NiAgCu2 (space group P-3m1, #164), (10-10) slab, 9.2-Å-thick slab
functional: DFT-PBE
work function Φ: 4.72 eV

PdTaNbS6 (space group Cm, #8), two-dimensional (2D) nanosheet, layer count 1
functional: PBE+D3(BJ)
work function Φ: 5.53 eV

MoGeSi (space group I4mm), (110) surface, 4.6 Å film
functional: BLYP
work function Φ: 3.86 eV

NbCo2Al (space group P4/mmm, #123), (110) slab, 5.9-Å-thick slab
functional: DFT-r2SCAN
work function Φ: 4.34 eV

Ni, (001) slab, 3.5-Å-thick slab
functional: DFT-PBE
work function Φ: 5.02 eV
observed: work function = 5.22 eV ((001) face)

MoN (space group P63/mmc, #194), (11-20) slab, 4.3-Å-thick slab
functional: DFT-PBE
work function Φ: 4.04 eV
observed: MoN (phase not stated): work function = 5.33 eV (capacitor top electrode material)

alpha-Hf, (10-10) slab, 13.7-Å-thick slab
functional: DFT-PBE
work function Φ: 3.91 eV
observed: Hf (hcp, P63/mmc): work function = 3.9 eV (photoemission)

YCl (space group R-3m, #166), two-dimensional (2D) nanosheet, 2 ML
functional: vdW-DF-C09
work function Φ: 4.70 eV

HfAl, (11-20)-oriented film, thickness ~8 Å, Lu replacing the outermost Al atoms
functional: DFT-PBE
work function Φ: 3.12 eV

Ta5As4 (space group I4/m, #87), (110) slab, 20.8-Å-thick slab
functional: DFT-PBEsol
work function Φ: 4.07 eV

PtAuSn8 (space group C222), (010) surface, 17.6 Å film
functional: DFT-PBE
work function Φ: 4.02 eV

ZrTiTe4, Nb substituting for Zr in a sheet, 25% Nb
functional: DFT-PBEsol
work function Φ: 4.81 eV

BeZnSnGeP4 (space group I-4, #82), (100) slab, 5.4-Å-thick slab
functional: revPBE
remark: doubtful
work function Φ: 4.57 eV

FeCo2, (0001)-oriented film, thickness ≈ 12 Å, indexed as {111} in the underlying cubic cell, Pd substituted for the outermost Co
functional: DFT-PBE
remark: doubtful
work function Φ: 4.85 eV

hexagonal MoP, (11-20) slab, 4.9-Å-thick slab
functional: DFT-PBE
work function Φ: 4.75 eV

CoPd2Ni (space group Pmm2, #25), (110) slab, 6.4-Å-thick slab
functional: DFT-PBEsol
work function Φ: 5.17 eV

Ti2HfCN2 (space group I4/mmm, #139), (110) slab, 8.9-Å-thick slab
functional: DFT-PBE
work function Φ: 3.03 eV

Si2CGe (space group R3m, #160), (11-20) slab, 5.0-Å-thick slab
functional: DFT-PBE
work function Φ: 4.83 eV

PtCuAl4 (space group I422), (100) surface, 12.1 Å film
functional: DFT (LDA)
work function Φ: 4.48 eV

FeB-type TiSi (space group Pnma), (001) surface, 10.0 Å film
functional: DFT-PBE
work function Φ: 4.08 eV

TaWC (space group P3m1, #156), (11-20) slab, 7.7-Å-thick slab
functional: DFT-PBEsol
work function Φ: 4.03 eV

Ni2GeSi (space group Pmm2, #25), (110) slab, 6.8-Å-thick slab
functional: DFT-PBE
work function Φ: 4.55 eV

β-MoSi2 (space group P6222, #180), (0001) slab, 11.0-Å-thick slab
functional: DFT (LDA)
work function Φ: 4.66 eV
observed: MoSi2 (I4/mmm): work function = 4.73 eV

Co, (0001)-oriented film, thickness ~14 Å, Pd replacing the outermost Co atoms
functional: DFT-PBE
work function Φ: 4.96 eV